Calculated properties

Mn5Ir (space group P-62m), (10-10) surface, 3.8 Å film by PBEsol (remark: doubtful) → mean distance to the nearest neighbour 2.349 Å, distance between the film's outermost nuclei 2.363 Å, shortest distance between two atoms 2.326 Å
Ca2Cu4Si3P (space group P4mm), C substituting for P, 1 in 4 by r²SCAN → lattice constant a 3.992 Å, lattice constant c 9.760 Å, mean distance from the doped site to its 5 nearest neighbours 2.165 Å, change in volume per atom -1.793 %
Na3BrI2 (space group I4/mmm) by PET-OMAD-S (machine-learned potential) → shear modulus (Hill average) 10.00 GPa, Young's modulus (Hill average) 25.02 GPa, elastic constant C11 28.95 GPa, elastic constant C12 13.93 GPa, elastic constant C13 6.83 GPa, elastic constant C33 37.73 GPa
ordered W0.2Mo0.8Se2 (space group Cm), atomically thin sheet, 2 layers thick by r2SCAN+D3(BJ) → hole mass (harmonic mean over directions) 1.304 m_e
Sr2CN2F2 (space group P-3m1) by GAM (remark: doubtful: it includes the strain energy of another functional's geometry) → formation energy -2.1 eV per atom
La2SnO, (001)-cut slab, thickness ≈ 9 Å, indices referred to the ordered cell, Lu substituted for the outermost La by HSE06 → theoretical band gap 0.0 eV
Ca2LaZn3 (101) surface (space group P4/mmm), 10.3 Å thick film by HSE12s (remark: doubtful: it includes the strain energy of another functional's geometry) → surface energy 0.9 J/m²
Ca4Al6O13 (space group I-43m), As substituting for O (3-fold site), 1 in 26 by HSE06 → theoretical widest gap near the Fermi level 2.273 eV, theoretical gap between filled and empty levels 2.273 eV, net spin moment of the cell 1 μB, largest spin moment on one atom 0.381 μB
LaRhGe2 (space group Cmcm) by r²SCAN → formation energy -0.9 eV per atom
fergusonite LaNbO4 (110) surface (space group C2/c), 9.8 Å thick film by HSE06 → mean distance to the nearest neighbour 1.935 Å, distance between the film's outermost nuclei 8.856 Å, shortest distance between two atoms 1.816 Å
Ni3B (space group I-4) by PBEsol (remark: without LO-TO splitting) → highest zone-center phonon frequency 547 cm⁻¹
FrAuI2Cl (100) surface (space group I4/mmm), 8.1 Å thick film by HSE06 → surface energy 0.1 J/m²
ordered In0.5Ga0.5Se (space group P3m1), atomically thin sheet, 3 layers thick by rev-vdW-DF2 (remark: doubtful) → ionization potential 5.5 eV
TiCuSb (space group I4/mmm), neutral titanium vacancy, calculated in a cell of 30 atoms by HSE06 → density of states within about 0.4 eV of the Fermi level 0.384 states/eV per atom
CeRu2P2 (space group I4/mmm), (100) surface, 4.0 Å film by PBEsol → work function 4.1 eV
CaAuBiSe3 (010) surface (space group P2_1/m), 8.1 Å thick film by HSEsol → electron affinity 3.7 eV
cubic BaZrO3 (space group Pm-3m) by B1WC → theoretical widest gap near the Fermi level 4.562 eV, theoretical gap between filled and empty levels 4.562 eV [experiment: band gap 5.3 eV (cubic perovskite)]
CrRh5 (space group P-62m), (10-10) surface, 16.0 Å film by PBEsol → work function 4.7 eV
ordered Cd0.25Zn0.75S (100) surface (space group Pmn2_1), 9.6 Å thick film by PBEsol → surface energy 0.5 J/m²
Ti3NiS6 (space group P-31c), nickel-site tin, substitution level 1/4 by SevenNet-l3i5 (machine-learned potential) → substitution energy -0.1 eV
SrMnPdAs2 (100) surface (space group I-4m2), 4.2 Å thick film by LDA+SOC → ionization potential 4.7 eV
Sn2OFBr (space group Cmme), (110) surface, 10.3 Å film by LDA → ionization potential 5.4 eV
K2Pd3Te4 (001) surface (space group Fmmm), 13.5 Å thick film by r²SCAN → electron affinity 3.1 eV
Sr2H3B5O11 (space group C2), neutral boron vacancy (site 1 of 3), calculated in a cell of 42 atoms by DSH (remark: doubtful) → theoretical widest gap near the Fermi level 3.257 eV
AgCd2AlS4 (space group Ama2) by HSE06 → lattice constant a 7.931 Å, lattice constant b 8.020 Å, lattice constant c 11.84 Å, density 4.304 g/cm³, mean distance to the nearest neighbour 2.377 Å, mean distance from Cd to its 4 nearest neighbours 2.534 Å
TaRu2Rh (space group P4/mmm), neutral tantalum on the ruthenium site, relative to the pure elements, supercell of 32 atoms by HSE06 (remark: doubtful: it includes the strain energy of another functional's geometry) → formation energy -0.5 eV
Ca6InO8 (space group Fm-3m), neutral boron interstitial, calculated in a cell of 30 atoms by BEEF-vdW (remark: doubtful: the average over energy may be far from the value at the Fermi level itself, and can even change the other way) → density of states within about 0.4 eV of the Fermi level 0.086 states/eV per atom
MnAlSi (space group I4mm) by PBEsol+DMFT → largest lasting moment of a d shell in the paramagnet 0.053 μB, largest instantaneous moment of a d shell 1.735 μB
Hf2PdGe2 (100) surface (space group P4/mbm), 13.1 Å thick film by HSE06 → density of states within about 0.2 eV of the Fermi level 0.380 states/eV per atom
MnGa12 (space group Im-3) by r2SCAN+rVV10 → density of states within about 0.4 eV of the Fermi level 0.383 states/eV per atom, spin polarisation near the Fermi level -16.60 %, largest spin moment on one atom 3.491 μB
PdNiCu (110) surface (space group I4mm), 9.4 Å thick film by HSE06 (remark: doubtful: the cells may be in different spin or electronic states, so their differences needn't come from the stated change) → density of states within about 0.2 eV of the Fermi level 0.245 states/eV per atom, spin polarisation near the Fermi level -7.83 %, largest spin moment on one atom 1.019 μB
Ca2SnBiO6 (space group R3), neutral hydrogen interstitial, relative to the pure elements, supercell of 30 atoms by PET-OMAD-S (machine-learned potential) → formation energy 0.9 eV